Calculated properties

[r2SCAN meta-GGA] cubic Hf4Ru7As6 (#229): compression modulus = 212 GPa
[r2SCAN+U+rVV10] cubic Rb2MnI6 (#225): Mn-site μ_spin magnitude (incl. SOC) = 4.16 μB, net spin magnetisation including spin-orbit coupling = 3.44 μB per formula unit
[r2SCAN+rVV10] Rb2Hg3Se4 (Ibam): elastic constant C44 = 12.4 GPa, elastic constant C55 = 2.6 GPa, elastic constant C66 = 17.4 GPa
[r2SCAN meta-GGA] ScCu9In2 (R-3m): unscreened Drude plasma frequency ħω_p = 4.99 eV, minimum Drude plasma frequency over polarization directions = 4.76 eV, energy of the lowest plasmon mode = 11.81 eV, negative of the ratio of the real to the imaginary part of the permittivity at 633 nm = 0.63, fraction of incident sunlight absorbed by an opaque specimen = 28 %, luminous transmittance T_lum for a 10 nm thin film = 25 %
[r2SCAN meta-GGA] tetragonal Y2AgAu (#123): average volume per atom = 23.4 Å3/atom
[r2SCAN+rVV10] triclinic C5H11IN2OS (#2): hole effective mass at 4° from the normal to the ac plane = 3.6 m_0, m* of holes at 13° from the c-axis = 10 m_0, hole mass 13° off the a-axis = 41 m_0
[r2SCAN meta-GGA] tetragonal K2Ag3F8 (#123): plasma frequency = 2.53 eV, Fermi-surface rms average of vF = 3.96 ×10⁵ m/s, ρ0λ product = 32.8 ×10⁻¹⁶ Ω m², plasma frequency along the direction where it is lowest = 1.05 eV, maximum Drude plasma frequency = 3.00 eV, electrical resistivity times electron mean free path (ρ·λ) for transport along the best axis = 24.0 ×10⁻¹⁶ Ω m²
[r2SCAN meta-GGA] rhombohedral HgVF6 (#148): bulk/shear modulus ratio = 2.14, longitudinal acoustic velocity = 2.61 km/s, transverse elastic wave velocity vt = 1.40 km/s, Debye velocity = 1.57 km/s, ΘD = 194 K, κph,min = 0.52 W m⁻¹ K⁻¹